Crystal	Symmetry	Case	Method	Result	expt.
lanthanum indium oxide (La3InO6)	Ia-3	-	r2SCAN+rVV10	formation enthalpy -3.18 eV/atom	-
LaPd4In2 intermetallic	I4/mmm	neutral V_{Pd}, under palladium-rich conditions	DFT-r2SCAN	defect formation energy 1.13 eV	-
Be8GeSi7As4P12	P1	-	DFT-HSE06	net magnetic moment μ 0.00 Bohr magnetons per atom	-
viitaniemiite (NaCaAl(PO4)(OH)F2)	-	-	an estimate of Ce³⁺'s light (r2SCAN+U ΔSCF and a learned potential's force constants, scaled to measurement)	estimated Ce³⁺ 5d–4f photoluminescence (PL) energy 3.78 eV	-
ZrIrSn	P-62m	(30-32) surface	DFT-PBEsol	work function 4.21 eV	-
FeCoAl2 intermetallic	P4/mmm	(111) slab	RPBE	E_ads(Cl) from RPBE -1.007 eV	-
scandium mercury telluride (Sc7Hg2Te2)	Imm2	-	r2SCAN+rVV10	mass per unit volume 6.22 g/cm³; decomposition energy ΔE_d (compound minus competing phases) 41 meV per atom; E_coh per atom 3.99 eV/atom; DOS(E_F) 0.75 per eV per atom	-
titanium carbide (Ti3C2)	P-3m1	spin-unpolarized	DFT-r2SCAN	volume 12.1 Å³/atom	-
Sc3TiNi4	P4/mmm	-	DFT-r2SCAN	net magnetic moment μ 0.00 Bohr magnetons per atom	-
barium titanium oxide (BaTi5O11)	P2_1/c	Ga_{Ti}	r2SCAN, against HSE06's band edges	donor transition level below the conduction band minimum 3.07 eV; depth ΔE of the deepest defect level from the closer of E_c and E_v 1.22 eV; ionisation energy E_A of the gallium acceptor measured from the valence-band edge 1.22 eV	-
Rb3Bi2I6Br3	P2_1/c	(310) slab	r2SCAN+rVV10	surface energy 0.20 J/m^2	-
Rb2LiTbCl6	Fm-3m	-	r2SCAN+rVV10	volume 27.1 Å³/atom	-
niobium arsenide (NbAs)	I4_1md	-	DFT-PBEsol	mass per unit volume 8.13 g/cm³; decomposition energy ΔE_d (compound minus competing phases) -111 meV per atom; DOS(E_F) 0.07 per eV per atom	density = 7.93 g/cm³ (tetragonal)
ordered Sb2Se1.5S1.5	Pmc2_1	Br_{i}	the study of a defect (r2SCAN+rVV10, against HSE06's band edges)	formation energy of the defect with the Fermi level at mid-gap, under growth conditions that favour it 1.43 eV; ΔE_f of the interstitial (E_F at mid-gap, μ of the pure element) 0.35 eV	-
ZnSiSbP	I2_12_12_1	-	DFT-r2SCAN	formation enthalpy -0.14 eV/atom	-
Ti3Se3S	P63/m	(30-31) surface	DFT-r2SCAN	E_ads(H) from r2SCAN -0.45 eV; E_ads(N) from r2SCAN -0.89 eV; r2SCAN adsorption energy of H relative to that of N 0.44 eV	-